DFT results

ZrSnN2 (R3m) | r2SCAN | ΔH_f: -0.76 eV per atom